Calculated properties

Li1 Se4 Ta2 (No. 164); r2SCAN+rVV10; formation energy -1.07 eV/atom
Ga1 Mn2 Pd4 Sb1 (No. 166); r2SCAN; formation energy -0.51 eV/atom